First-principles data

amorphous In-Ga oxide (In:Ga = 1:5), O atom (bonded to 1 In and 2 Ga at 1.80 to 2.34 Å), defect-free, quenched sample 3 / HSE06 on r2SCAN geometries (remark: such values missed their lab check; a learned potential made the glass) / ¹⁷O QCC (C_Q): 6.41 MHz
amorphous gallium zinc oxide with an atomic Ga:Zn ratio of 1:2, O atom (bonded to 1 Ga and 2 Zn; 2.84 Å from the defect) at an O vacancy holding one H (charge +1; as H on metal; the missing O was bonded to 2 Ga and 1 Zn; nearest metals Ga at 2.1 Å, Zn at 2.3 Å, Ga at 2.4 Å, Ga at 3.0 Å and Zn at 3.2 Å) / HSE06 on r2SCAN geometries (remark: such values missed their lab check; a learned potential made the glass; includes a lasting rearrangement of the glass) / ¹⁷O QCC (C_Q): 4.61 MHz
amorphous InGaZnO_x (In/Ga/Zn molar ratio 3/1/1), O atom (bonded to 3 In and 1 Zn at 2.02 to 2.15 Å), defect-free, quenched sample 6 / HSE06 on r2SCAN geometries (remark: such values missed their lab check; a learned potential made the glass) / ¹⁷O QCC (C_Q): -1.92 MHz
amorphous InGaZnO4 (cooled at 270 K/ps), O atom (bonded to 1 In and 2 Ga; 3.38 Å from the defect) at an O vacancy with one H 2.1 Å away (charge -1; as H on metal; the missing O was bonded to 1 Ga and 3 Zn; the metals nearest to the vacant site are Ga at 1.7 Å, Zn at 1.8 Å, Zn at 2.0 Å, Zn at 2.6 Å and Zn at 2.7 Å) / LAK on r2SCAN geometries (remark: such values missed their lab check; a learned potential made the glass; it may ionize in a larger cell; metals trap two of the electrons, and in HSE06 such forms are almost never as stable as charge +1; includes a lasting rearrangement of the glass) / ¹⁷O QCC (C_Q): 4.89 MHz
amorphous In-Ga-Zn oxide (In:Ga:Zn = 3:2:1), O atom (bonded to 3 In at 2.05 to 2.12 Å), defect-free, quenched sample 4 / HSE06 on r2SCAN geometries (remark: such values missed their lab check; a learned potential made the glass) / ¹⁷O QCC (C_Q): 5.67 MHz
amorphous InGaZnO_x (In/Ga/Zn molar ratio 2/3/1), O atom (bonded to 1 In, 1 Ga and 1 Zn; 3.77 Å from the defect) at an O vacancy (charge +2; the missing O was bonded to 2 In, 1 Ga and 1 Zn; nearest metals In at 2.3 Å, Zn at 2.3 Å, In at 2.9 Å, Ga at 2.9 Å and Ga at 3.4 Å) / LAK on r2SCAN geometries (remark: such values missed their lab check; a learned potential made the glass; the sign means little, as η is near 1) / ¹⁷O QCC (C_Q): 3.28 MHz
amorphous InGaZnO_x (In/Ga/Zn molar ratio 1/3/2), O atom (bonded to 1 Ga and 2 Zn; 1.63 Å from the defect) at interstitial H (charge +1; as a hydroxyl; nearest metals Ga at 2.3 Å, Zn at 2.4 Å, Zn at 2.5 Å, Zn at 2.7 Å and Ga at 2.9 Å) / LAK on r2SCAN geometries (remark: such values missed their lab check; a learned potential made the glass; includes a lasting rearrangement of the glass) / ¹⁷O QCC (C_Q): 3.84 MHz
amorphous Ga-Zn oxide (Ga:Zn = 1:1), O atom (bonded to 1 Ga and 3 Zn at 1.89 to 2.08 Å), defect-free, quenched sample 4 / r²SCAN (remark: such values missed their lab check; a learned potential made the glass) / ¹⁷O QCC (C_Q): -2.78 MHz / EFG tensor asymmetry: 0.26